Fe3Pd4Cu [P4/mmm] | Meep, on r2SCAN | wire-grid polarisation extinction ratio for 248 nm light: 20.1 dB | WGP transmittance at 248 nm: 45 %
Fe2CuGe2 [Pnma], gap: HSE06, wavelength: 248, period: 100, width: 30, height: 150 | Meep, on r2SCAN | wire-grid polarisation extinction ratio for 248 nm light: 29.3 dB | WGP transmittance at 248 nm: 46 %
Mg3VO4 [No. 139] | Meep, on r2SCAN+U with the gap of HSE06 | wire-grid polarisation extinction ratio for 248 nm light: 6.9 dB | WGP transmittance at 248 nm: 76 %
PbHoCuSe3 [No. 62] | Meep, on r2SCAN+rVV10 with the gap of HSE06 | wire-grid polarisation extinction ratio for 248 nm light: 38.9 dB | WGP transmittance at 248 nm: 42 %
Ba(O2)2 (barium superoxide) [No. 15] | Meep, on r2SCAN | wire-grid polarisation extinction ratio for 248 nm light: 5.0 dB | WGP transmittance at 248 nm: 76 %
FeCoAl4 [No. 123] | Meep, on r2SCAN | wire-grid polarisation extinction ratio for 248 nm light: 34.1 dB | WGP transmittance at 248 nm: 50 %
NaHg12 [No. 204] | Meep, on r2SCAN | wire-grid polarisation extinction ratio for 248 nm light: 10.5 dB | WGP transmittance at 248 nm: 39 %
SnS2 [Fd-3m] | Meep, on r2SCAN with the gap of HSE06 | wire-grid polarisation extinction ratio for 248 nm light: 39.3 dB | WGP transmittance at 248 nm: 26 %
LiNdSb2 [No. 129] | Meep, on r2SCAN | wire-grid polarisation extinction ratio for 248 nm light: 27.9 dB | WGP transmittance at 248 nm: 46 %
triclinic copper(II) tungstate, gap: own, wavelength: 248, period: 100, width: 30, height: 150 | Meep, on r2SCAN | wire-grid polarisation extinction ratio for 248 nm light: 25.6 dB | WGP transmittance at 248 nm: 47 %
Mn2V3O8 [No. 29], gap: HSE06, wavelength: 248, period: 100, width: 30, height: 150 | Meep, on r2SCAN+U with the gap of HSE06 | wire-grid polarisation extinction ratio for 248 nm light: 11.9 dB | WGP transmittance at 248 nm: 66 %
Sc3MgIn4 [No. 139] | Meep, on r2SCAN+rVV10 | wire-grid polarisation extinction ratio for 248 nm light: 27.8 dB | WGP transmittance at 248 nm: 53 %
CaB2C2 [I4/mcm] | Meep, on r2SCAN with the gap of HSE06 | wire-grid polarisation extinction ratio for 248 nm light: 11.9 dB | WGP transmittance at 248 nm: 55 %
Zr6FeTe2 [No. 189] | Meep, on r2SCAN | wire-grid polarisation extinction ratio for 248 nm light: 27.5 dB | WGP transmittance at 248 nm: 46 %
FeSbO4 (iron(III) antimonate) [No. 65] | Meep, on r2SCAN+U with the gap of HSE06 | wire-grid polarisation extinction ratio for 248 nm light: 19.3 dB | WGP transmittance at 248 nm: 54 %
CdI2-type rhodium ditelluride | Meep, on r2SCAN+D4 | wire-grid polarisation extinction ratio for 248 nm light: 18.3 dB | WGP transmittance at 248 nm: 43 %
Y2Cu2Tl [No. 65] | Meep, on r2SCAN | wire-grid polarisation extinction ratio for 248 nm light: 21.0 dB | WGP transmittance at 248 nm: 45 %
Nd2Ni2Cl [P63/mmc] | Meep, on r2SCAN | wire-grid polarisation extinction ratio for 248 nm light: 14.9 dB | WGP transmittance at 248 nm: 39 %
Hf2ZrC2 [No. 166] | Meep, on r2SCAN | wire-grid polarisation extinction ratio for 248 nm light: 34.7 dB | WGP transmittance at 248 nm: 44 %
Sc5Sb4S [No. 87] | Meep, on r2SCAN+rVV10 | wire-grid polarisation extinction ratio for 248 nm light: 25.7 dB | WGP transmittance at 248 nm: 44 %
K2MnTe2 [No. 72] | Meep, on r2SCAN with the gap of HSE06 | wire-grid polarisation extinction ratio for 248 nm light: 21.9 dB | WGP transmittance at 248 nm: 51 %
PrMgGa [No. 189], gap: HSE06, wavelength: 248, period: 100, width: 30, height: 150 | Meep, on PBEsol | wire-grid polarisation extinction ratio for 248 nm light: 22.3 dB | WGP transmittance at 248 nm: 48 %
α-Ta2C [P-3m1] | Meep, on r2SCAN+D4 | wire-grid polarisation extinction ratio for 248 nm light: 36.8 dB | WGP transmittance at 248 nm: 43 %
SrPd2As2 [No. 139], gap: HSE06, wavelength: 248, period: 100, width: 30, height: 150 | Meep, on PBEsol | wire-grid polarisation extinction ratio for 248 nm light: 28.0 dB | WGP transmittance at 248 nm: 45 %
Ti2GeN [No. 194] | Meep, on r2SCAN | wire-grid polarisation extinction ratio for 248 nm light: 33.2 dB | WGP transmittance at 248 nm: 45 %
Cu2MgSiSe4 [No. 121] | Meep, on r2SCAN with the gap of HSE06 | wire-grid polarisation extinction ratio for 248 nm light: 37.5 dB | WGP transmittance at 248 nm: 44 %
GaCrSe3 [No. 62] | Meep, on r2SCAN with the gap of HSE06 | wire-grid polarisation extinction ratio for 248 nm light: 34.2 dB | WGP transmittance at 248 nm: 44 %
Fe7Co [No. 229] | Meep, on r2SCAN | wire-grid polarisation extinction ratio for 248 nm light: 22.1 dB | WGP transmittance at 248 nm: 52 %
NiOsF6 [No. 148] | Meep, on r2SCAN with the gap of HSE06 | wire-grid polarisation extinction ratio for 248 nm light: 7.8 dB | WGP transmittance at 248 nm: 58 %
SrZrTeO6 [No. 149] | Meep, on r2SCAN with the gap of HSE06 | wire-grid polarisation extinction ratio for 248 nm light: 0.4 dB | WGP transmittance at 248 nm: 99 %
GdCdGa [No. 189] | Meep, on r2SCAN | wire-grid polarisation extinction ratio for 248 nm light: 22.6 dB | WGP transmittance at 248 nm: 46 %
Ta2MnB2 [P4/mbm] | Meep, on r2SCAN+rVV10 | wire-grid polarisation extinction ratio for 248 nm light: 34.6 dB | WGP transmittance at 248 nm: 45 %